Zr4MnFeZn2 (#51), superlattice period 2 + 2; DFT (r2SCAN); calculated band gap: 0.00 eV
Ba2SrMgSe2S2 (#10), superlattice period 2 + 2; DFT-PBEsol; V/N: 28.4 A^3/atom
MgAlB4 (#191), superlattice period 1 + 1; OFR2; density of electronic states g(E) within roughly 0.4 eV on either side of the Fermi level: 0.114 states/eV per atom
ZrNiAuAl (#164); r2SCAN-L; calculated band gap: 0.00 eV
SnGeSe4 (#82), superlattice period 3 + 3; DFT (r2SCAN); ΔH_f: -0.35 eV per atom
HfV3 (#129); hybrid DFT (HSE06); ΔH_f: 0.09 eV per atom
MgZnC (#129), superlattice period 1 + 1; DFT-PBEsol (remark: doubtful); low-frequency dielectric constant: 37.4
CdPbP2 (#122); DFT (r2SCAN); V/N: 27.1 A^3/atom
Fe3Co3Ni2 (#13), superlattice period 2 + 2; DFT (LDA); magnetic moment: 1.59 μ_B/atom
MoWBC2 (#25), superlattice period 2 + 2; DFT (r2SCAN); density of electronic states g(E) within roughly 0.4 eV on either side of the Fermi level: 0.431 states/eV per atom
VS2 (#164); vdW-DF-cx; calculated band gap: 0.00 eV
MgSnSi2O6, two-dimensional crystal, two monolayers in the same orientation, tin above magnesium; DFT (r2SCAN); calculated direct band gap: 2.254 eV
SrZrN2 (#166); DFT (r2SCAN); ΔH_f: -1.61 eV per atom
MgAgAs (#129); DFT-PBEsol; Debye temperature from elastic constants: 267.2 K
PbMgSnTe3 (P3m1); rMS-RPBEl (remark: doubtful: it includes the strain energy of another functional's geometry); ΔH_f: -0.47 eV per atom
Mo2IrCo (#123); DFT (r2SCAN); density of electronic states g(E) within roughly 0.4 eV on either side of the Fermi level: 0.629 states/eV per atom
PdPtNi6 (#187), superlattice period 1 + 1; PET-OMat-S (machine-learned potential); V/N: 12.1 A^3/atom
Ru2BiSb (#14), superlattice period 2 + 2; DFT-PBEsol; density of electronic states g(E) within roughly 0.4 eV on either side of the Fermi level: 0.843 states/eV per atom
LuScH2Br4 (#187), superlattice period 1 + 1; r2SCAN+D3(BJ); V/N: 20.1 A^3/atom
TiMnV4Mo2 (#47), superlattice period 1 + 1; DFT-PBEsol; V/N: 13.5 A^3/atom
KRbTiCl5 (#47), superlattice period 1 + 1; DFT-PBEsol; density of electronic states g(E) within roughly 0.4 eV on either side of the Fermi level: 0.352 states/eV per atom; spin polarisation near the Fermi level: 92.83 %; largest atomic spin magnetic moment: 0.730 μ_B
Ga2AlInSe2S2 (#156), superlattice period 1 + 1; r2SCAN+D3(BJ); ΔH_f: -0.77 eV per atom
HfNb2 (#63); hybrid DFT (HSE06); density of electronic states g(E) within roughly 0.4 eV on either side of the Fermi level: 0.999 states/eV per atom
WSe2 (#166); rev-vdW-DF2; calculated band gap: 0.00 eV; vs expt.: WSe2 (phase not stated): band gap 1.2 eV (multilayer, approximate)